MgSc<sub>5</sub>Zn<sub>4</sub> (#123), (110)-oriented surface, 9.3 Å slab / HSE / work function Φ 3.76 eV
ZrNi<sub>8</sub>Zn<sub>3</sub> (#156) / r²SCAN / unit-cell parameter a 4.701 angstrom / lattice constant c 7.660 angstrom
Sc3RhAu2 (P4/mmm) / GGA-PBEsol / compression modulus 127 GPa
Ge<sub>4</sub>Zn<sub>2</sub>O<sub>4</sub>Br<sub>3</sub>Cl (#1) / DFT-LDA (remark: doubtful: it includes the strain energy of another functional's geometry) / mixing energy relative to Ge<sub>2</sub>ZnO<sub>2</sub>Cl<sub>2</sub> and Ge<sub>2</sub>ZnO<sub>2</sub>Br<sub>2</sub> in the C2/m structure 0.988 meV/atom
TaVMn<sub>2</sub>Ir<sub>2</sub>Al<sub>2</sub> (#115), neutral vanadium antisite on the Mn site, relative to the pure elements, supercell of 32 atoms / SCAN+rVV10 (remark: doubtful: it includes the strain energy of another functional's geometry) / E<sub>f</sub> 0.25 eV
Nb<sub>2</sub>Pt, (101) slab, ≈12 Å thick, Nb → V substitution at the outermost Nb sites / r²SCAN / magnetization M 0.23 Bohr magnetons per atom
Ti4MoIr3 (Fmmm) / r²SCAN / volume per atom 15.0 Å³/atom
WSi<sub>4</sub>C<sub>5</sub> (#156), Ge at the Si position (site 2 of 4), 1-in-16 replacement / r²SCAN / unit-cell parameter a 3.097 angstrom / lattice constant c 13.16 angstrom / mean distance between the dopant and its 4 nearest neighbours 1.954 angstrom / per-atom volume change ΔV/V<sub>0</sub> 0.716 %
SrMg5In2 (Immm), (010) surface, 4.3 Å film / HSE (remark: doubtful: it includes the strain energy of another functional's geometry) / γ<sub>surf</sub> 0.65 J/m^2
Cu<sub>2</sub>SnBr<sub>6</sub> (#148), atomically thin sheet, 4-layer-thick film / DFT-LDA / IP 6.10 eV
FrAsH (#12) / HSE / computed largest energy gap near the Fermi level 0.996 eV / computed ε(lowest unoccupied) − ε(highest occupied) 0.996 eV
MnFe8 (I4/mmm), (110) surface, 11.8 Å film / GGA-PBEsol / work function Φ 4.97 eV
Rb2UO4 (I4/mmm), (100) surface, 6.5 Å film / PET-OMat-S (machine-learned potential) / γ<sub>surf</sub> 0.52 J/m^2
BeZnMg6S8 (Amm2) / HSE / E<sub>form</sub> -1.40 eV per atom
Nb<sub>10</sub>Ga<sub>6</sub>C (#162), Si at the Ga position, 1-in-12 replacement / HSE / ΔE<sub>sub</sub> -1.08 eV
RbAu<sub>2</sub>AsS<sub>4</sub> (#23), (010)-oriented surface, 11.8 Å slab / HSE / electron affinity χ 3.59 eV